DFT results

Calculations on RbK4AgAs2 (space group R-3m) with MACE-MPA-0 (machine-learned potential) yield a formation energy per atom of -0.35 eV per atom.

Calculations on CsNaCd2P2 (space group P4mm) with r2SCAN yield a hole effective mass (harmonic mean over directions) of 0.518 m_e.

Calculations on BiSbO4 (space group Cmmm) with HSE06 yield a calculated electronic band gap of 2.01 eV.

With RPA@PBEsol, we obtain for CoPtNi2 (space group P4/mmm) (remark: doubtful: it includes the strain energy of another functional's geometry) a formation energy per atom of -0.09 eV per atom.

Calculations on stannite Cu2CdSnS4 (space group I-42m) (+0.5% uniaxial strain along [110]) with AM05 yield an E(ε) − E(0) of 0.128 meV per atom and a uniaxial normal stress (compression negative) of 0.392 GPa.

With PBEsol, we obtain for Hf5TaVC3 (space group P3m1) a total magnetic moment per atom of 0.10 μB/atom.

Calculations on PdNiSn2 (space group P4mm) with PBEsol yield a density of states N(E) averaged over approximately EF ± 0.2 eV of 0.361 states/eV per atom and a mean Fermi speed of 6.390 10⁵ m/s.

Calculations on Mo2As3 (space group C2/m) (biaxially strained by +1.6% in the (001) plane) with MS-B86bl yield a density of states N(E) averaged over approximately EF ± 0.2 eV of 0.410 states/eV per atom.

Calculations on C18H8N4Te2 (space group C2/m) with rVV10 yield an average volume per atom of 11.0 A^3/atom.

Calculations on Sr2CuGa (space group R3m) with MS-B86bl (remark: doubtful: it includes the strain energy of another functional's geometry) yield a formation energy per atom of -0.24 eV per atom.

Calculations on SrFeSb2O6 (space group R3) (using the CaFeSb2O6 cell parameters) with PBEsol+DMFT yield a largest local d moment surviving at long times in the paramagnet of 3.843 Bohr magnetons and a largest instantaneous d-shell magnetic moment of 3.868 Bohr magnetons.

With SevenNet-0 (machine-learned potential), we obtain for VZn7 (space group Fm-3m) a Hill shear modulus of 20.31 GPa, a polycrystalline Young's modulus (Hill) of 57.13 GPa, an elastic modulus C11 of 131.5 GPa, an elastic modulus C12 of 88.53 GPa, an elastic modulus C13 of 85.40 GPa and an elastic modulus C33 of 133.9 GPa.

With B1WC, we obtain for Cd2Hg3S2Se3 (space group Cm) (biaxially strained by -1.2% in the (100) plane) a calculated Eg (direct) of 0.488 eV.

Calculations on La6In2GaGe (space group F222) with r2SCAN yield an average volume per atom of 30.2 A^3/atom.

With PBEsol, we obtain for ordered SrS0.25Se0.75 (space group Cmmm) an average volume per atom of 29.1 A^3/atom.

With r2SCAN, we obtain for V8Mo (space group I4/mmm) a density of states N(E) averaged over approximately EF ± 0.2 eV of 1.458 states/eV per atom.

With HSE12, we obtain for WRhPd6 (space group P4/mmm) a density of states N(E) averaged over approximately EF ± 0.4 eV of 0.504 states/eV per atom.

Calculations on Ni6InGaN (space group P4/nmm) with SCAN+rVV10 yield a density of states N(E) averaged over approximately EF ± 0.4 eV of 0.584 states/eV per atom.

With BEEF-vdW, we obtain for Ti3Pd2NiGa2Al (space group Amm2) a calculated electronic band gap of 0.00 eV.

Calculations on LiNbRuSi (space group F-43m) with PBEsol+DMFT yield a largest local d moment surviving at long times in the paramagnet of 0.016 Bohr magnetons and a largest instantaneous d-shell magnetic moment of 1.701 Bohr magnetons.

Calculations on BiTiO3 (space group P63/mmc) with SevenNet-0 (machine-learned potential) yield a softest optical mode frequency at q = 0 (negative if unstable) of 41.17 1/cm.

Calculations on ordered PtSe0.5S0.5 (space group P4/mmm) with AM05 yield a calculated electronic band gap of 0.00 eV.

Calculations on CO2 phase III (at 4 gigapascals) with HSE06+D3 yield a calculated electronic band gap of 8.61 eV.

Calculations on Hf2Co3Ga (space group R-3m) with optB86b-vdW yield a density of states N(E) averaged over approximately EF ± 0.2 eV of 0.806 states/eV per atom.

With PBEsol, we obtain for Ti4IrAl5 (space group P4/mmm) a density of states N(E) averaged over approximately EF ± 0.2 eV of 0.808 states/eV per atom.

Calculations on COTe (space group R3m) with TASK (remark: doubtful) yield an effective mass of electrons of 1.73 m_e.

With MACE-MPA-0 (machine-learned potential), we obtain for PuAl3 (space group Pm-3m) an average volume per atom of 19.5 A^3/atom.

Calculations on CrTi5ZrN7 (space group R3m) with PET-OMat-S (machine-learned potential) yield an average volume per atom of 9.8 A^3/atom.

With rVV10, we obtain for ordered SnS0.5Se1.5 (space group Pmm2) an average volume per atom of 28.2 A^3/atom.

With r2SCAN, we obtain for K2MgCoH6 (space group P-3m1) an incompressibility of 23 GPa.

Calculations on ZrTi7Au2Ag2 (space group I4mm) (biaxially strained by +1.5% in the (001) plane) with PBEsol yield an average volume per atom of 17.2 A^3/atom.

With HSE06, we obtain for Y4N2STeSe (space group P-1) (P-1 ordering, 60% unlike pairs) a formation energy per atom of -2.00 eV per atom.